With DFT (r2SCAN), we obtain for Ba4Rh2In3 (C2/m) a bare plasma frequency ω_pl of 2.41 eV, an rms electron group velocity at E_F of 3.60 ×10⁵ m/s, a ρ·λ of 32.7 ×10⁻¹⁶ Ω m², a lowest plasma frequency ω_p of 1.85 eV, a Drude plasma energy (maximum over directions) of 3.04 eV and a ρ × λ (best axis) of 21.9 ×10⁻¹⁶ Ω m².
With DFT (r2SCAN), we obtain for rhombohedral SnGaPdBa (R3m, #160) a bare plasma frequency ω_pl of 4.18 eV, an rms electron group velocity at E_F of 5.81 ×10⁵ m/s, a ρ·λ of 18.3 ×10⁻¹⁶ Ω m², a lowest plasma frequency ω_p of 2.94 eV, a Drude plasma energy (maximum over directions) of 4.68 eV and a ρ × λ (best axis) of 15.3 ×10⁻¹⁶ Ω m².